Simulation summary

Compound; Space group; Case; Functional; Remark; RPBE transition-state energy for O₂ dissociation [eV]
Pd₃B (010); No. 62; -; RPBE; on (010), nearest to B and Pd, at a higher saddle than the lowest, with the bond at 1.30 Å; 0.52
Pd₄La₃ (145̄0); No. 148; -; RPBE; on (14−50), next to La, at a higher saddle than the lowest, with the bond at 1.48 Å; -3.85
Cu₈As (301); No. 139; -; RPBE; on (301), next to Cu, at a higher saddle than the lowest, with the bond at 1.75 Å; -0.128
β-MgPd3; Pm-3m; (111) surface; RPBE; on (111), next to Pd, at a higher saddle than the lowest, with the bond at 1.36 Å; -0.38
Cu₇Ge (101̄0); No. 187; -; RPBE; on the Cu side of (10−10), next to Cu, at a higher saddle than the lowest, with the bond at 1.38 Å; -0.179
CuHf (001); No. 129; -; RPBE; on (001), nearest to Cu; -0.009
famatinite-type Cu₃AsSe₄ (102); -; -; RPBE; on (102), next to As and Se, at a higher saddle than the lowest, with the bond at 1.45 Å; 1.072